## ZrTi₃Co₂Si₂ (#6)
PET-OMat-S (machine-learned potential) results
formation energy: -0.59 eV per atom

## Cs₂Sr₂PAs (#99)
hybrid DFT (HSE06) results
formation energy: -0.85 eV per atom

## Au₂AsSe (#166)
r²SCAN+SOC results
remark: doubtful: it includes the strain energy of another functional's geometry
formation energy: 0.08 eV per atom

## Sn₃CuAu₂ (#167)
WC results
remark: doubtful: it includes the strain energy of another functional's geometry
formation energy: -0.17 eV per atom

## VMnFeSn (F-43m)
hybrid DFT (HSE06) results
remark: doubtful: it includes the strain energy of another functional's geometry
formation energy: 0.56 eV per atom

## KLuO2 (P63/mmc)
rSCAN results
remark: doubtful: it includes the strain energy of another functional's geometry
formation energy: -3.01 eV per atom

## LuSbO₃ (#160)
hybrid DFT (HSE06) results
formation energy: -2.44 eV per atom

## Ta₂TiWCo₈ (#115)
DFT (r2SCAN) results
formation energy: -0.10 eV per atom

## VNi (Pm-3m)
MS-B86bl results
remark: doubtful: it includes the strain energy of another functional's geometry
formation energy: -0.06 eV per atom

## V₄C₃O (#166)
RPA@r²SCAN results
formation energy: -0.86 eV per atom

## NbCrPt₁₄ (#2)
hybrid DFT (HSE06) results
formation energy: -0.33 eV per atom

## Y₅Sc₃As₂P₆ (#166)
DFT (LDA) results
remark: doubtful: it includes the strain energy of another functional's geometry
formation energy: -1.63 eV per atom